DFT results

With r2SCAN, we obtain for W₃Rh₅ (Amm2) a lowest optical phonon at the zone centre (negative if imaginary) of 96.11 cm⁻¹. With PBEsol, we obtain for Ca₂Rh₃Co (R3̄m) a lowest optical phonon at the zone centre (negative if imaginary) of 103.8 cm⁻¹. Calculations on rhombohedral Sb₂Te₃ (under +3.6% shear between [112̄0] and [0001]) with rVV10 yield a lowest optical phonon at the zone centre (negative if imaginary) of 41.84 cm⁻¹. With SOGGA11, we obtain for Ca₂BiBr (R3̄m) a lowest optical phonon at the zone centre (negative if imaginary) of -34.24 cm⁻¹. With PBEsol, we obtain for CaSF (C2/m) (remark: doubtful: it relaxed to a cell whose proportions differ from the given one's by over 8%) a lowest optical phonon at the zone centre (negative if imaginary) of 80.19 cm⁻¹, a mean electronic relative permittivity of 3.837 and a long-wavelength refractive index (mean over directions) of 1.959. With PET-OMat-S (machine-learned potential), we obtain for BeAgVO₄ (I4̄) a lowest optical phonon at the zone centre (negative if imaginary) of 62.13 cm⁻¹, a mean lattice thermal conductivity at 300 K of 2.409 W/(m K), a lattice thermal conductivity across the c axis at 300 K of 2.687 W/(m K), a lattice thermal conductivity along the c axis at 300 K of 1.853 W/(m K) and a mean lattice thermal conductivity at 300 K with a single isotope of each element of 2.412 W/(m K). With PET-MAD-S 1.6+D3(BJ) (machine-learned potential), we obtain for CsPb₂F₅ (I4/mmm) a lowest optical phonon at the zone centre (negative if imaginary) of 50.80 cm⁻¹. With PBEsol, we obtain for TiSiC₂ (R3m) a lowest optical phonon at the zone centre (negative if imaginary) of 164.7 cm⁻¹, a mean electronic relative permittivity of 13.29, a mean lattice thermal conductivity at 300 K of 107.1 W/(m K), a lattice thermal conductivity across the c axis at 300 K of 130.4 W/(m K), a lattice thermal conductivity along the c axis at 300 K of 60.46 W/(m K) and a mean lattice thermal conductivity at 300 K with a single isotope of each element of 118.7 W/(m K). With vdW-DF-cx, we obtain for Sr2YAgSe4 (P2/m) a lowest optical phonon at the zone centre (negative if imaginary) of 29.06 cm⁻¹. Calculations on double perovskite Ba₂LuNbO₆ with HSE06 (remark: doubtful: two programs disagree under PBEsol) yield a lowest optical phonon at the zone centre (negative if imaginary) of -45.96 cm⁻¹. Calculations on YPdIn (P6̄2m) with PBEsol yield a lowest optical phonon at the zone centre (negative if imaginary) of 82.78 cm⁻¹. Calculations on ordered Rb₀.₅K₁.₅S (P4̄m2) (in the CsK₃S₂ lattice) with MACE-MPA-0 (machine-learned potential) yield a lowest optical phonon at the zone centre (negative if imaginary) of 46.82 cm⁻¹. With PBEsol, we obtain for CaPtGeH (P4/nmm) a lowest optical phonon at the zone centre (negative if imaginary) of 90.09 cm⁻¹. With r2SCAN, we obtain for Al₆PAs₅ (P4̄m2) (under 3 GPa pressure) a lowest optical phonon at the zone centre (negative if imaginary) of 68.94 cm⁻¹, a mean lattice thermal conductivity at 300 K of 60.90 W/(m K), a lattice thermal conductivity across the c axis at 300 K of 67.93 W/(m K), a lattice thermal conductivity along the c axis at 300 K of 46.84 W/(m K) and a mean lattice thermal conductivity at 300 K with a single isotope of each element of 60.90 W/(m K). With HSE06, we obtain for CaAu₂AgZn₂ (P3̄m1) (-2% (0001) biaxial strain) a lowest optical phonon at the zone centre (negative if imaginary) of 59.99 cm⁻¹. With PBEsol, we obtain for La2CuNiSb2 (P-6m2) a lowest optical phonon at the zone centre (negative if imaginary) of -35.31 cm⁻¹. With r2SCAN, we obtain for SrAuAs (P-6m2) a lowest optical phonon at the zone centre (negative if imaginary) of 60.00 cm⁻¹. With rVV10, we obtain for BeSe (P-3m1) a lowest optical phonon at the zone centre (negative if imaginary) of 85.87 cm⁻¹. Calculations on In₂MnMgF₆ (Fm3̄m) with MACE-MPA-0 (machine-learned potential) yield a lowest optical phonon at the zone centre (negative if imaginary) of 35.80 cm⁻¹. Calculations on VIr7 (Fm-3m) with SevenNet-0 (machine-learned potential) yield a lowest optical phonon at the zone centre (negative if imaginary) of 23.86 cm⁻¹. Calculations on Ca2Ta2O7 (P-1) with r2SCAN yield a lowest optical phonon at the zone centre (negative if imaginary) of 64.21 cm⁻¹, a mean electronic relative permittivity of 3.319 and a long-wavelength refractive index (mean over directions) of 1.822. Calculations on TlIrTe2 (P-3m1) with r2SCAN yield a lowest optical phonon at the zone centre (negative if imaginary) of 33.27 cm⁻¹. With PET-OMat-S (machine-learned potential), we obtain for Zr₄PtGa (I422) a lowest optical phonon at the zone centre (negative if imaginary) of 86.82 cm⁻¹. Calculations on CdZn₄SeTe₄ (Imm2) with LDA yield a lowest optical phonon at the zone centre (negative if imaginary) of 41.68 cm⁻¹. With PBEsol, we obtain for ScCoZn (Imma) a lowest optical phonon at the zone centre (negative if imaginary) of 73.56 cm⁻¹. With MACE-MPA-0 (machine-learned potential), we obtain for In₂Au₃Sb₅ (R3m) a lowest optical phonon at the zone centre (negative if imaginary) of 15.47 cm⁻¹. Calculations on InGaS3 (Cmc21) (-1% uniaxial strain along [100]) with rVV10 yield a lowest optical phonon at the zone centre (negative if imaginary) of 39.29 cm⁻¹. With PBEsol, we obtain for ordered Ga₀.₂₅Al₀.₇₅N (R3m) a lowest optical phonon at the zone centre (negative if imaginary) of 124.9 cm⁻¹, a mean electronic relative permittivity of 4.917, a long-wavelength refractive index (mean over directions) of 2.217 and a birefringence (extraordinary less ordinary index) of -0.004. With PBEsol, we obtain for ZnSe (P3m1) a lowest optical phonon at the zone centre (negative if imaginary) of 25.28 cm⁻¹. With r²SCAN+D4, we obtain for Na2SiSeO6 (R3) (+2.25% biaxial strain in the (11-20) plane) a lowest optical phonon at the zone centre (negative if imaginary) of 188.9 cm⁻¹, a mean electronic relative permittivity of 3.047 and a long-wavelength refractive index (mean over directions) of 1.746. Calculations on BaPtGa₃ (I4mm) with PBEsol yield a lowest optical phonon at the zone centre (negative if imaginary) of 72.65 cm⁻¹, a resistivity from phonons at 300 K (in the basal plane) of 21.88 μΩ cm, a resistivity from phonons at 300 K (along c) of 39.80 μΩ cm, an electron-phonon coupling constant λ of 0.609 and an electrons' mean free path at 300 K of 5.899 nm. Calculations on BeCd₄Se₃Te₂ (Imm2) (in the BeZn₄Se₃Te₂ lattice) with PBEsol yield a lowest optical phonon at the zone centre (negative if imaginary) of -41.06 cm⁻¹.